| Compound | Space group | Method | Remark | Result |
|---|---|---|---|---|
| C17H15N3O3 | Cc, no. 9 | r2SCAN+SOC | - | hole-band spin splitting 0.00 meV; conduction-band spin splitting 0.00 meV |
| Na2Ce2USe6 | C2/m | r2SCAN+rVV10 | - | Na-site V_zz -0.15 ×10²¹ V/m²; EFG asymmetry parameter η at the Na site 0.31; absolute value of eQV_zz/h at the sodium nucleus 0.378 MHz; highest nuclear quadrupole resonance frequency of sodium 0.192 MHz |
| AgCsI3Na | P21/m, no. 11 | r2SCAN+rVV10 | - | formation energy from the elements -1.17 eV/atom |
| LaPtSiSn | P21/m, no. 11 | r2SCAN meta-GGA | - | interband contribution to ε_2 at 3 eV 14; interband contribution to ε_2 at 5 eV 7.9 |
| La2Ni3Zn5 | P-4m2 | r2SCAN meta-GGA | - | ρ × λ (worst axis) 52.2 ×10⁻¹⁶ Ω m² |
| B4BaNi6 | P-3m1, no. 164 | r2SCAN meta-GGA | - | interband contribution to ε_2 at 0.5 eV 28; interband contribution to ε_2 at 0.75 eV 31; interband contribution to ε_2 at 1 eV 29; interband contribution to ε_2 at 1.25 eV 27; interband contribution to ε_2 at 1.5 eV 19; interband contribution to ε_2 at 2 eV 13 |
| In4Se7Sn | Pmn21, no. 31 | r2SCAN+rVV10 | - | m_e* (DOS) 1.3 mₑ; effective density of states at the conduction band edge at 300 K 3.8e+19 cm^-3; energy of the next conduction band above the lowest one 0.00 eV; effective mass (holes) 1.9 mₑ; density of states effective mass of holes 2.7 mₑ; effective density of states at the valence band edge at 300 K 1.1e+20 cm^-3 |
| CuZrTiO5 | P212121 | r2SCAN+U | - | average Bader charge of Cu 1.23 e; average Bader charge of Zr 2.70 e; average Bader charge of Ti 2.38 e; average Bader charge of O -1.26 e |
| Ge2NOSr6 | Fm-3m, no. 225 | r2SCAN+rVV10 | - | B_0 51 GPa |
| MnSeO4·H2O | C2/c, no. 15 | r2SCAN+U | - | average manganese spin moment with its induced spin polarisation included 5 Bohr magnetons |
| MgRhZn6 | P6/mmm, no. 191 | r2SCAN meta-GGA | - | Rh 4d PDOS per atom integrated over occupied states 8.8; E_F-referenced center of mass of the occupied Rh 4d partial DOS -2.58 eV; Zn 3d PDOS per atom integrated over occupied states 10; E_F-referenced center of mass of the occupied Zn 3d partial DOS -7.88 eV |
| Ba2Mg2Zn3 | C2/m, no. 12 | r2SCAN meta-GGA | - | σ_abs/V for a small spherical nanoparticle in water at λ = 400–700 nm 19 μm²/μm³; σ_abs/V for a small spherical nanoparticle in water at λ = 700–1350 nm 5.0 μm²/μm³ |
| RhSrZn2 | Cmcm, no. 63 | r2SCAN meta-GGA | - | Zn-site V_zz 5.69 ×10²¹ V/m²; EFG asymmetry parameter η at the Zn site 0.23; absolute value of eQV_zz/h at the zinc nucleus 16.8 MHz; highest nuclear quadrupole resonance frequency of zinc 4.98 MHz |
| BiMnO6Sb | P42nm, no. 102 | r2SCAN+U | - | ρ × λ (worst axis) 164 ×10⁻¹⁶ Ω m² |
| Nd2Se5Zr | Pnma, no. 62 | r2SCAN meta-GGA | - | elastic shear modulus 37.0 GPa; E 94.8 GPa; Poisson's ratio (μ) 0.28; D_calc 6.52 g cm⁻³; bulk modulus (K) 70.8 GPa; universal anisotropy index A^U 0.23 |
| Cl8Na3PbTl3 | R-3m, no. 166 | r2SCAN+rVV10 | - | energy above hull (E_hull) 50 meV/atom; cohesive energy 3.20 eV/atom; D_calc 4.57 g cm⁻³; formation enthalpy with spin-orbit coupling -1.535 eV/atom |
| AgLa5Te8 | I-4, no. 82 | r2SCAN+SOC | - | band gap E_g including spin-orbit coupling (r2SCAN) 1.10 eV |
| HfMg3Ni4 | P4/mmm, no. 123 | r2SCAN meta-GGA | - | Hf 5d PDOS per atom integrated over occupied states 3.3; E_F-referenced center of mass of the occupied Hf 5d partial DOS -2.96 eV; Ni 3d PDOS per atom integrated over occupied states 9.0; E_F-referenced center of mass of the occupied Ni 3d partial DOS -1.93 eV |
| MnSeO4·5H2O | P-1, no. 2 | r2SCAN+U+rVV10 shifted to the HSE06 gap | - | energy at which direct absorption first reaches 1 per micrometre 4.92 eV; calculated absorption onset energy minus bandgap 0.86 eV; energy at which direct absorption first reaches 10 per micrometre 7.26 eV; α_direct at λ = 589 nm 0.00 per μm; ideal solar cell efficiency η (thickness L = 0.5 μm, direct absorption) 0.0 % |
| BaCe2MnN4 | Cmcm, no. 63 | r2SCAN meta-GGA | - | net spin moment 0.00 μ_B/atom |
| CCaPdRh2 | P4/mmm, no. 123 | r2SCAN meta-GGA | - | elastic shear modulus 68.2 GPa; E 181 GPa; Poisson's ratio (μ) 0.33; D_calc 8.36 g cm⁻³; bulk modulus (K) 169 GPa; universal anisotropy index A^U 0.69 |
| NSnZr3 | Cmcm, no. 63 | r2SCAN meta-GGA | - | C11 213 GPa; C12 117 GPa; C13 121 GPa; C22 168 GPa; C23 104 GPa; C33 252 GPa |
| MnO6SnZr | P42nm, no. 102 | HSE06 hybrid DFT | - | calculated smallest direct gap 2.72 eV; bandgap calculated with spin–orbit coupling (SOC) 2.72 eV |
| α-AlLiO2 | R-3m, no. 166 | r2SCAN+SOC | - | hole-band spin splitting 0.00 meV; valence-band spin-splitting strength α_v 0.00 eV Å; conduction-band spin splitting 0.00 meV; spin-splitting parameter α of the conduction band 0.00 eV Å |
| MoPtRh2 | Amm2, no. 38 | r2SCAN meta-GGA | - | interband contribution to ε_2 at 3 eV 32; interband contribution to ε_2 at 5 eV 8.2 |
| Fe2Al | Immm | r2SCAN meta-GGA | - | net spin moment 1.65 μ_B/atom |
| LaMg2Sb2 | Cmcm, no. 63 | r2SCAN+rVV10 | - | bandgap calculated with spin–orbit coupling (SOC) 0.00 eV |
| CaO6Rb2Se2 | R-3m, no. 166 | HSE06 hybrid DFT | - | calculated band gap E_g 5.06 eV |
| CaLiSi2 | Pnma, no. 62 | r2SCAN meta-GGA | - | C44 37.0 GPa; C55 34.4 GPa; C66 45.4 GPa |
| CaO5TiV | C2/c, no. 15 | r2SCAN+U | elastically unstable | D_calc 3.69 g cm⁻³ |
| Ba2HS5U | Cmc21, no. 36 | r2SCAN+rVV10 shifted to the HSE06 gap | - | n_∞ 2.28; ion-clamped dielectric constant 5.20; real part of the complex refractive index at 589 nm 2.41; Δn (long-wavelength limit) 0.195; 589 nm birefringence 0.247; energy at which direct absorption first reaches 1 per micrometre 2.75 eV |
| BaSi | Pnma, no. 62 | r2SCAN meta-GGA | - | interband contribution to ε_2 at 3 eV 14; interband contribution to ε_2 at 5 eV 6.5 |